Crystal & Symmetry & Theory & Result \\
\hline
intermetallic BaRuGa2Al & No. 123 & r2SCAN & barium 5p occupation number per atom 5.9; occupied Ba 5p band center relative to the Fermi level -14.00 eV; ruthenium 4d occupation number per atom 7.6; occupied Ru 4d band center relative to the Fermi level -3.10 eV; gallium 4s occupation number per atom 1.3; occupied Ga 4s band center relative to the Fermi level -6.48 eV \\
HoAu4 & I4/m & r2SCAN & holmium 5d occupation number per atom 2.4; occupied Ho 5d band center relative to the Fermi level -3.37 eV; gold 5d occupation number per atom 9.7; occupied Au 5d band center relative to the Fermi level -4.65 eV \\
intermetallic SrAg2Ga2 & No. 129 & r2SCAN & silver 4d occupation number per atom 9.7; occupied Ag 4d band center relative to the Fermi level -5.25 eV; gallium 4s occupation number per atom 1.5; occupied Ga 4s band center relative to the Fermi level -6.16 eV; gallium 4p occupation number per atom 2.6; occupied Ga 4p band center relative to the Fermi level -2.34 eV \\
As1 Cs1 K1 P2 & No. 69 & r2SCAN+rVV10 & arsenic 4p occupation number per atom 3.7; DOS-weighted average of E − E_VBM over occupied As 4p states -3.14 eV; phosphorus 3p occupation number per atom 3.8; DOS-weighted average of E − E_VBM over occupied P 3p states -3.24 eV \\
At6 Sb1 Y1 & No. 5 & r2SCAN+rVV10 & yttrium 4d occupation number per atom 1.8; DOS-weighted average of E − E_VBM over occupied Y 4d states -2.18 eV; antimony 5s occupation number per atom 2.0; DOS-weighted average of E − E_VBM over occupied Sb 5s states -8.32 eV; antimony 5p occupation number per atom 2.5; DOS-weighted average of E − E_VBM over occupied Sb 5p states -3.43 eV \\
barium silver silicide BaAgSi2 & No. 63 & r2SCAN & barium 5p occupation number per atom 6.0; occupied Ba 5p band center relative to the Fermi level -13.23 eV; silver 4d occupation number per atom 9.8; occupied Ag 4d band center relative to the Fermi level -4.99 eV; silicon 3p occupation number per atom 3.3; occupied Si 3p band center relative to the Fermi level -2.74 eV \\
barium tin oxide BaSn2O3 & No. 12 & r2SCAN+rVV10 & oxygen 2p occupation number per atom 5.1; DOS-weighted average of E − E_VBM over occupied O 2p states -4.44 eV \\
yttrium copper nitride Y3CuN & No. 63 & r2SCAN & yttrium 4d occupation number per atom 1.9; occupied Y 4d band center relative to the Fermi level -1.80 eV; copper 3d occupation number per atom 9.7; occupied Cu 3d band center relative to the Fermi level -3.05 eV; nitrogen 2p occupation number per atom 4.2; occupied N 2p band center relative to the Fermi level -3.35 eV \\